formula	functional	remark	result
Tm (10-10) with a Cu₆Sn₅ (001) overlayer	r2SCAN+rVV10	-	interface separation energy 2.83 J/m^2; shortest interatomic distance across the interface 2.59 Å; Φ(Cu₆Sn₅) − Φ(Tm) 0.82 eV
Sb₂Se₃ (100) with a SrHBr (001) overlayer	r2SCAN+rVV10	-	interface separation energy 0.16 J/m^2; shortest interatomic distance across the interface 3.37 Å; interfacial dipole shift 0.10 eV
In0.6875Al0.3125As0.75Sb0.25/In0.6875Ga0.3125As0.4375Sb0.5625 on GaSb(001)	HSE06 + spin-orbit coupling	-	CBO (In₀.₆₈₇₅Ga₀.₃₁₂₅As₀.₄₃₇₅Sb₀.₅₆₂₅ − In₀.₆₈₇₅Al₀.₃₁₂₅As₀.₇₅Sb₀.₂₅) -0.137 eV; VBO (In₀.₆₈₇₅Al₀.₃₁₂₅As₀.₇₅Sb₀.₂₅ − In₀.₆₈₇₅Ga₀.₃₁₂₅As₀.₄₃₇₅Sb₀.₅₆₂₅) -0.335 eV; computed E_g(In₀.₆₈₇₅Al₀.₃₁₂₅As₀.₇₅Sb₀.₂₅) 0.605 eV; computed E_g(In₀.₆₈₇₅Ga₀.₃₁₂₅As₀.₄₃₇₅Sb₀.₅₆₂₅) 0.133 eV
Ca₂In/ZnO (000-1) metal-semiconductor junction	r2SCAN	-	areal energy density of the interface -4.00 J/m^2
Nb₂Se/InGaAs₂ (110) metal-semiconductor junction	r2SCAN with HSE06 band edges	this method failed its lab check	barrier height Φ_Bn 0.02 eV; barrier height Φ_Bp 0.50 eV
LuS (100)/GaSe (0001) [P6₃/mmc]	r2SCAN+rVV10 with HSE06 band edges	this method failed a lab check: a barrier's change between two metals on one substrate	barrier height Φ_Bn 0.46 eV; barrier height Φ_Bp 1.34 eV
Pd₂Ge (10-10)/AlInP₂ (100) [zincblende (110)]	r2SCAN+rVV10 with HSE06 band edges	this method failed a lab check: a barrier's change between two metals on one substrate	barrier height Φ_Bn 1.14 eV; barrier height Φ_Bp 1.05 eV
Ca (111)/InGaO₃ (0001)	r2SCAN+rVV10 with HSE06 band edges	this method failed a lab check: a barrier's change between two metals on one substrate	barrier height Φ_Bn -0.33 eV; barrier height Φ_Bp 3.63 eV